Computed values

DFT (PBE) run on AlGa (P4/mmm) finished: density of states within about 0.4 eV of the Fermi energy = 0.400 states/eV per atom
WC run on TiNbO4 (Cmmm, No. 65) (remark: doubtful: it includes the strain energy of another functional's geometry) finished: ΔHf = -2.93 eV atom⁻¹
DFT (PBEsol) run on YNbO4 (P2/c), (001) surface, 10.5 Å film finished: CBM depth below vacuum = 3.74 eV
HSEsol run on SnSi3 (P3m1, No. 156), (11-20) surface plane, H-passivated thin film, t = 4.0 Å finished: CBM depth below vacuum = 2.53 eV
DFT-LDA run on Ga2InP3 (P3m1), Ge substituting for Ga (site 1 of 2), 1 in 8 (remark: doubtful: it includes the strain energy of another functional's geometry) finished: ΔE_sub = 1.36 eV
PW91 run on cadmium metastannate (C2/m, No. 12) (remark: doubtful: it includes the strain energy of another functional's geometry) finished: ΔHf = -1.40 eV atom⁻¹
HSE06@PBE run on Te2GeO6 (P21/c), (010) surface, 10.3 Å film finished: calculated smallest valence-to-conduction band gap at the same k-point = 3.971 eV
DFT (PBEsol) run on TaWS2Se2 (P-6m2, No. 187), neutral missing Ta atom, 24-atom cell, μi = μi(pure element) (remark: doubtful: it includes the strain energy of another functional's geometry) finished: formation energy E_f = 3.43 eV